DFT results

r²SCAN+rVV10 gives TbPmK2Se4 (space group P2/m) a mean electron effective mass of 0.55 electron masses.
r²SCAN gives Al2Ni6Er3 (space group Im-3m) a mean Bader charge (Er) of 1.32 e, a mean Bader charge (Ni) of -1.07 e and a mean Bader charge (Al) of 1.21 e.
r²SCAN gives Fe8TaHf3 (space group R3m) an electrons per atom (filled shells, Hf 5d) of 3.2, a band centre from the Fermi level (filled shells, Hf 5d) of -2.54 eV, an electrons per atom (filled shells, Ta 5d) of 4.0, a band centre from the Fermi level (filled shells, Ta 5d) of -2.61 eV, an electrons per atom (filled shells, Fe 3d) of 6.7 and a band centre from the Fermi level (filled shells, Fe 3d) of -2.62 eV.
r²SCAN gives SnInCo (space group Fddd) a sizes of spin moments (with spin-orbit coupling, Co) of 0.95 μB.